Computed values

Within HSE06, LaFeSe3 [Pnma, #62] (magnetic moments reversed on every other (010) plane) is found to have a largest atomic spin magnetic moment of 3.847 μB. Ba5Si [P4/mmm, #123] was studied in optPBE-vdW, where its volume per atom equals 51 Å³ per atom. Within SCAN+rVV10, MgCu2O3 [Cmmm, #65] (remark: doubtful: it includes the strain energy of another functional's geometry) is found to have a heat of formation of -1.3 eV atom⁻¹. Within OFR2, Co4ZnIn3 [P4/mmm, #123] is found to have a density of states N(E) averaged over approximately E_F ± 0.2 eV of 0.626 states/eV per atom. WFe3Si2 [P4/mmm, #123] (pressurized to 3 GPa) was studied in PBEsol, where its volume per atom equals 11 Å³ per atom. Within PBEsol+D3(BJ), SnSSe [Ima2] (Ima2 order with 57% unlike pairs) is found to have a volume per atom of 27 Å³ per atom. Within r²SCAN+D3(BJ)-ATM, TiTa2VS8 [P2/m, #10] is found to have a net magnetic moment μ of 0.2 μB/atom. Within LDA, D022 CrNi3 is found to have a net magnetic moment μ of 0.0 μB/atom. CrS [P63/mmc, #194] was studied in WC (remark: not the ground state), where its density of states N(E) averaged over approximately E_F ± 0.2 eV equals 0.730 states/eV per atom, its average Fermi velocity equals 3.155 10⁵ m/s, its spin polarisation near the Fermi level equals -1.74 % and its largest atomic spin magnetic moment equals 2.163 μB. In the lab, CrS (monoclinic, C2/c) shows an ordered moment of 3.4 μB (for Cr, neutron diffraction). ZnTeSe2 [C2/m, #12] was studied in vdW-DF3-opt2, where its calculated E_g equals 0.0 eV. Within PBEsol, Hf3NbN4 [Pmmm, #47] is found to have a volume per atom of 11 Å³ per atom. Within PBEsol, NbPtIn [P-62m] (on the lattice of ZrPtIn) is found to have a calculated E_g of 0.0 eV. Co7Al [Fm-3m, #225] was studied in PBEsol, where its a-axis length equals 7.001 Å, its ρ equals 8.508 g cm⁻³ and its average nearest-neighbour interatomic distance equals 2.475 Å. In3Al2P3As2 [R3m, #160] ((0001) in-plane biaxial strain of -2.4%) was studied in HSE06, where its calculated E_g equals 1.5 eV. Nb2Cu [I4/mcm, #140] (keeping the Nb2Pt lattice) was studied in PBEsol, where its density of states N(E) averaged over approximately E_F ± 0.2 eV equals 1.230 states/eV per atom. RuN3O3Br [P63mc, #186] (keeping the FeN3O3Br lattice) was studied in EV93, where its calculated E_g equals 1.1 eV. Within HSE06, GdAg2In [Fm-3m] is found to have a density of states N(E) averaged over approximately E_F ± 0.2 eV of 0.275 states/eV per atom, a spin polarisation near the Fermi level of -15.73 % and a largest atomic spin magnetic moment of 7.120 μB. Within optB86b-vdW, CSe2 [R-3c, #167] is found to have a calculated direct gap E_g,dir of 2.249 eV. Ti5Ni4Pt [P4/mmm, #123] was studied in PET-OMat-S (machine-learned potential), where its heat of formation equals -0.5 eV atom⁻¹. Within r2SCAN, Bi2InO4F [C2/m, #12] ((001) in-plane biaxial strain of -1.6%) is found to have a volume per atom of 14 Å³ per atom. rock-salt YP [Fm-3m] was studied in r2SCAN, where its bulk modulus equals 90 GPa. Within MACE-MPA-0 (machine-learned potential), CdPtSn [F-43m, #216] is found to have a volume per atom of 22 Å³ per atom. InGa4P3Bi2 [R3m] was studied in r2SCAN, where its heat of formation equals -0.2 eV atom⁻¹. Within PBEsol, MgTi2B6 [P6/mmm, #191] is found to have a bulk modulus of 224 GPa. Ta2O5 [C2/m, #12] ((010) in-plane biaxial strain of -1.5%) was studied in LAK, where its reciprocal of the direction-averaged inverse hole effective mass equals 1.317 m₀. CaV2O6 [C2/m] (+2.4% biaxial strain in the (001) plane, other dimensions held) was studied in PBEsol, where its calculated E_g equals 2.7 eV. Within HSE06, CdPb4Se5 [I4/mmm, #139] is found to have a heat of formation of -0.6 eV atom⁻¹. Hf2Ir2Co2InAl [P-4m2, #115] was studied in PET-OMat-S (machine-learned potential), where its C44 equals 96.00 GPa, its Poisson's ratio (Voigt–Reuss–Hill average) equals 0.339, its longitudinal sound velocity v_l (polycrystalline) equals 4.465 km/s, its polycrystalline transverse sound velocity equals 2.205 km/s and its Debye temperature derived from elastic moduli equals 294.3 K. Within PBEsol, Cd3Mg2S4Se [Imm2, #44] is found to have an electron effective mass m* of 0.29 m₀. Sr4Al5Si [Amm2, #38] was studied in r2SCAN, where its ρ equals 2.901 g cm⁻³, its average nearest-neighbour interatomic distance equals 2.907 Å and its a-axis length equals 4.411 Å. RbIr3O6 [C2/m] was studied in PBEsol, where its average distance from the Ir site to its 6 nearest neighbors equals 2.030 Å. Within r2SCAN, trirutile MnSb2O6 (remark: not the ground state) is found to have a ρ of 6.227 g cm⁻³, an average nearest-neighbour interatomic distance of 2.012 Å, an a-axis length of 4.719 Å, a c lattice constant of 9.446 Å and an average distance from the Mn site to its 6 nearest neighbors of 2.117 Å.